MgO8P2Ti (space group C2/m) / r²SCAN / electronic permittivity by r2SCAN 3.54
lanthanum bismuth palladium oxide La3BiPd4O10 (space group Pm) / r²SCAN / energy of formation -2.06 eV/atom
lithium tin germanide Li3SnGe2 (space group I4_1/a) / rev-vdW-DF2 / net moment 0.00 μB/atom
magnesium titanium oxide Mg2Ti3O8 (space group P-1) / PBE0 / net moment 0.00 μB/atom